Computed values

compound; symmetry; theory; remark; E_form [eV/atom]
LiCO3; R-3c, no. 167; DFT (PBEsol); -; -1.4
ZnAgCl3; P-31m; r2SCAN+D4; doubtful: it includes the strain energy of another functional's geometry; -1.1
ordered Mg0.5Cd0.25Zn0.25S; P-4m2, no. 115; DFT-LDA; -; -1.1
Tl2TaSI5; I4mm; HSE06 hybrid DFT; -; -0.7
strontium nitride fluoride; R-3m, no. 166; DFT (PBEsol); -; -1.9
TiAuIn; P6_3/mmc, no. 194; r2SCAN+rVV10; -; -0.3
ScPt2In; Cmcm; mBEEF; doubtful: it includes the strain energy of another functional's geometry; -1.0
Ga6As5N; P31m, no. 157; SOGGA; -; -0.3
BaPt2Cu3; P6/mmm, no. 191; r2SCAN meta-GGA; -; -0.3
Hf3ZrCN3; Pmmm; HSE06 hybrid DFT; doubtful: it includes the strain energy of another functional's geometry; -1.7
SrCuCl4; I4/mcm, no. 140; DFT (PBEsol); not the ground state; -1.5
TaTiCo4Al4; Cmmm; rev-vdW-DF2; doubtful: it includes the strain energy of another functional's geometry; -0.3
WV2B6; P6/mmm; DFT (PBEsol); -; -0.6
Sc6As2PSb3; C2/m, no. 12; HSE06 hybrid DFT; -; -1.4
Pd5Pt3Si4; I-42m; DFT (PBEsol); -; -0.7
Sc3Y2N5; Immm, no. 71; DFT (PBEsol); -; -2.0